Simulation summary

Crystal & Symmetry & System & Functional & Result \\
\hline
LaCu2P2 & - & thin (10-11)-oriented layer, approximately 12 Å thick, indexed in the ordered unit cell, with Gd on the outermost La sites & DFT-PBEsol & ⟨d_NN⟩ 2.409 angstrom; distance between the outermost atomic planes 8.924 angstrom; nearest-neighbor distance between a substituted site and the rest of the film 2.800 angstrom \\
SrNiO3 & P63mc, no. 186 & (10-10)-oriented surface, 4.6 Å thin film & DFT-HSE06 & ⟨d_NN⟩ 1.982 angstrom; film thickness measured between the outermost atomic centers 2.839 angstrom; shortest nearest-neighbor distance 1.853 angstrom \\
δ-LiAlO2 & - & (110)-oriented surface, 9.6 Å thin film & DFT-HSE06 & ⟨d_NN⟩ 1.849 angstrom; film thickness measured between the outermost atomic centers 8.352 angstrom; shortest nearest-neighbor distance 1.741 angstrom \\
SrInP & Pnma, no. 62 & (100)-oriented surface, 14.8 Å thin film & DFT-r2SCAN & ⟨d_NN⟩ 2.691 angstrom; film thickness measured between the outermost atomic centers 13.24 angstrom; shortest nearest-neighbor distance 2.442 angstrom \\
CaZn2P2 & P-3m1 & (10-11) surface, 6.1 Å film & DFT-r2SCAN & ⟨d_NN⟩ 2.426 angstrom; film thickness measured between the outermost atomic centers 5.780 angstrom; shortest nearest-neighbor distance 2.290 angstrom \\
YCu4Al2 & I4/mmm, no. 139 & (101)-oriented surface, 11.9 Å thin film & DFT-r2SCAN & ⟨d_NN⟩ 2.501 angstrom; film thickness measured between the outermost atomic centers 10.14 angstrom; shortest nearest-neighbor distance 2.386 angstrom \\
MgHf2O5 & Cmcm, no. 63 & (001)-oriented surface, 5.2 Å thin film & DFT-r2SCAN & ⟨d_NN⟩ 1.923 angstrom; film thickness measured between the outermost atomic centers 4.309 angstrom; shortest nearest-neighbor distance 1.833 angstrom \\
Rb2MgZn2Se4 & C2/m, no. 12 & (010)-oriented surface, 8.0 Å thin film & DFT-HSE06 & ⟨d_NN⟩ 2.618 angstrom; film thickness measured between the outermost atomic centers 6.619 angstrom; shortest nearest-neighbor distance 2.285 angstrom \\
MgCdZnSe3 & Imm2 & (010) surface, 4.2 Å film & DFT-HSE06 & ⟨d_NN⟩ 2.460 angstrom; film thickness measured between the outermost atomic centers 2.795 angstrom; shortest nearest-neighbor distance 2.373 angstrom \\
RuSn & Pm-3m & (110) surface, 13.6 Å film & DFT-r2SCAN & ⟨d_NN⟩ 2.711 angstrom; film thickness measured between the outermost atomic centers 11.62 angstrom; shortest nearest-neighbor distance 2.642 angstrom \\
CaNiIn4 & Cmcm, no. 63 & (110)-oriented surface, 4.2 Å thin film & DFT-r2SCAN & ⟨d_NN⟩ 2.662 angstrom; film thickness measured between the outermost atomic centers 3.071 angstrom; shortest nearest-neighbor distance 2.527 angstrom \\
CaTi2N3 & Immm, no. 71 & (010)-oriented surface, 6.2 Å thin film & DFT-r2SCAN & ⟨d_NN⟩ 2.044 angstrom; film thickness measured between the outermost atomic centers 4.238 angstrom; shortest nearest-neighbor distance 1.896 angstrom \\
Co3Pt5 & P4/mmm, no. 123 & (110)-oriented surface, 5.7 Å thin film & DFT-PBEsol & ⟨d_NN⟩ 2.558 angstrom; film thickness measured between the outermost atomic centers 3.778 angstrom; shortest nearest-neighbor distance 2.512 angstrom \\
TaNb8 & I4/mmm, no. 139 & (100)-oriented surface, 19.6 Å thin film & DFT-r2SCAN & ⟨d_NN⟩ 2.814 angstrom; film thickness measured between the outermost atomic centers 17.85 angstrom; shortest nearest-neighbor distance 2.740 angstrom \\
V4InAlC2 & P-6m2, no. 187 & (11-20)-oriented surface, 4.4 Å thin film & DFT-r2SCAN & ⟨d_NN⟩ 2.133 angstrom; film thickness measured between the outermost atomic centers 3.239 angstrom; shortest nearest-neighbor distance 1.905 angstrom \\
ScCoP & Pnma & (010) surface, 3.7 Å film & DFT-r2SCAN & ⟨d_NN⟩ 2.267 angstrom; film thickness measured between the outermost atomic centers 2.032 angstrom; shortest nearest-neighbor distance 2.160 angstrom \\
YAgOSe & R-3m, no. 166 & (11-20)-oriented surface, 9.9 Å thin film & DFT-HSE06 & ⟨d_NN⟩ 2.367 angstrom; film thickness measured between the outermost atomic centers 9.309 angstrom; shortest nearest-neighbor distance 2.133 angstrom \\
PtAuBi2 & R-3m, no. 166 & (11-20)-oriented surface, 6.0 Å thin film & DFT-r2SCAN & ⟨d_NN⟩ 2.795 angstrom; film thickness measured between the outermost atomic centers 4.028 angstrom; shortest nearest-neighbor distance 2.735 angstrom \\
Ru2CoCuAl4 & P4mm & (110) surface, 6.3 Å film & DFT-PBEsol & ⟨d_NN⟩ 2.488 angstrom; film thickness measured between the outermost atomic centers 4.377 angstrom; shortest nearest-neighbor distance 2.342 angstrom \\
Sr5MgIn4 & P4/mmm, no. 123 & (110)-oriented surface, 5.7 Å thin film & DFT-r2SCAN & ⟨d_NN⟩ 3.432 angstrom; film thickness measured between the outermost atomic centers 3.754 angstrom; shortest nearest-neighbor distance 3.391 angstrom \\
CrGeO4 & I41md, no. 109 & (100)-oriented surface, 9.3 Å thin film & DFT-r2SCAN & ⟨d_NN⟩ 1.820 angstrom; film thickness measured between the outermost atomic centers 8.650 angstrom; shortest nearest-neighbor distance 1.677 angstrom \\
CePtZn & Pnma, no. 62 & (001)-oriented surface, 7.9 Å thin film & DFT-PBEsol & ⟨d_NN⟩ 2.670 angstrom; film thickness measured between the outermost atomic centers 6.821 angstrom; shortest nearest-neighbor distance 2.547 angstrom \\
NbNi2Sn & Fm-3m & (110) surface, 10.8 Å film & DFT-r2SCAN & ⟨d_NN⟩ 2.573 angstrom; film thickness measured between the outermost atomic centers 9.309 angstrom; shortest nearest-neighbor distance 2.526 angstrom \\
Ba2Cu2BiS5 & C2/m, no. 12 & (010)-oriented surface, 6.0 Å thin film & DFT-r2SCAN & ⟨d_NN⟩ 2.476 angstrom; film thickness measured between the outermost atomic centers 4.453 angstrom; shortest nearest-neighbor distance 2.182 angstrom \\